At the ωB97X-D3(BJ) level, an intermediate of the gas-phase reaction Zr(N(CH3)2)4 + cyclo[OSiH2OSiH2] → Zr(OSiH2OSiH2N(CH3)2)(N(CH3)2)3 (singlet, with both the old and the new bonds; second reactant: a molecular model of a siloxane ring of two Si; surface modeled: silica) shows a Si-N distance (bond that the reaction forms) of 1.92 Å and a Si-N Mayer bond order (bond that the reaction forms) of 0.67.